| Crystal | Case | Theory | Remark | Defect level (+1/0) above E_V of a-InGaZn4O7 [eV] |
|---|---|---|---|---|
| an O vacancy near the interface of amorphous Al2O3 on amorphous InGaZn4O7 | 1.0 Å into the amorphous InGaZn4O7 from interface 1, at a site bonded to 1 Al + 2 Ga + 1 Zn | HISS | one site in one model; a metastable level in HSE06; not converged with the cell's size; the same calculation in HSE06 missed its lab check | 2.27 |